Q: What does HSE06 (our DFT code, unrelaxed, spin orbit: False) give for Sb in a void of the film (site 1, with 4 Ti and 5 Si as neighbours) at a contact of amorphous Ti0.50Si0.50 on Si, sample 23?
A: The segregation energy from the bulk is 0.04 eV and the shift of the electron barrier is -0.145 eV.

Q: What does CCSD(T) (PySCF, basis: cc-pV(T+d)Z) give for the insertion of AlF into H3Si-SiH2OH?
A: The reaction energy is -45.61 kJ/mol.

Task: estimate the LDA (CP2K, unrelaxed, basis: double-ζ polarised, mesh ang: 28, reach ang: 12, transmission mesh ang: 130) result for a Σ3 (111) twin boundary in molybdenum.
Answer: specific resistance 0.809 fΩ m²

Q: What does CCSD(T) at the basis limit give for the reaction of F(H3SiO)2Si-OSiH3 with two HF molecules?
A: The barrier is 0.259 eV.

Task: estimate the kinetic Monte Carlo on the mean of r2SCAN and BEEF-vdW result for oxygen on Cu(111), after 10 L of O2 at 450 K (remark: a bulk oxide is more stable; a saddle wasn't confirmed).
Answer: oxygen coverage 0.17 ML

Q: What does r2SCAN (VASP, on a learned potential's structure, cutoff ev: 450, mesh ang: 32, semicore: True) give for the Ru (10-11) GB + S interstitial (site #2)?
A: The segregation energy per defect is -1.28 eV.

Q: What does HSE06 (VASP, on relaxed structures, force limit: 0.015) give for N hop via O–Si⁴⁺–O in a-SiO2 (model A, site 59, θ(Si–O–Si) = 133°, 174°, strain ε = +4.5%)?
A: The energy change in the hop is 1.16 eV.

Task: estimate the HSE06 (PySCF) result for the insertion CHF + H3Si–GeH3 → H3Si–CHF–GeH3.
Answer: reaction energy -325.07 kJ/mol

Task: estimate the HSE06 (VASP, on relaxed structures, arrangements: 3, test path: True) result for the silicon diffusion step around site 28 (Si–O–Si = 148° and 148°) of (001)Si/SiO2 interface model A, following NH–Si(IV)–O with NH on one O site.
Answer: migration barrier 0.72 eV

Task: estimate the HSE06 (VASP, unrelaxed) result for B_Si at the a-Ti0.50Si0.50/Si contact (plane 3, site 2, 4 Si neighbours, sample 22).
Answer: segregation energy from the bulk -0.6 eV and shift of the electron barrier 0.792 eV

Task: estimate the r2SCAN (our DFT code, layers: 4) result for O2 on pristine Pt(111).
Answer: O2 dissociation barrier 0.00 eV, O2 dissociative adsorption energy -2.29 eV and work function before O2 arrives 5.71 eV

Task: estimate the r2SCAN (VASP, on a learned potential's structure, cutoff ev: 450, mesh ang: 32, semicore: True) result for the S-doped Mo Σ3(111) grain boundary (interstitial sites 1 and 3 both occupied).
Answer: segregation energy per defect -2.18 eV

Task: estimate the HSE06 + spin-orbit coupling result for Sn_Si at the a-Ti0.33Si0.67/Si contact (plane 3, site 2, 4 Si neighbours, sample 4).
Answer: segregation energy from the bulk 0.12 eV and shift of the electron barrier -0.024 eV

Q: What does BEEF-vdW (Quantum ESPRESSO, free layers: 2, k points: 12, layers: 4) give for oxygen adsorbed on Ir(111) strained by +0.5%?
A: The O adsorption energy from 1/2 to 1 ML is -0.4 eV.

Q: What does the mean of r2SCAN and BEEF-vdW give for adsorbed oxygen on a single-layer Tc skin on Pd(111) (slab strained by +2%)?
A: The O adsorption energy at 1/4 ML is -4.10 eV, the O adsorption energy from 1/4 to 1/2 ML is -3.56 eV, the O adsorption energy from 1/2 to 1 ML is -3.08 eV, the change in work function at 1/4 ML is -0.06 eV, the upright O vibration at 1/4 ML is 429 cm⁻¹ and the energy of swapping the top two layers under oxygen is 0.71 eV/atom.

Task: estimate the PET-MAD (a learned potential) result for a Σ27(115) grain boundary in Cu, second form, with S in hole 1.
Answer: segregation energy per defect 0.13 eV and excess volume 1.04 Å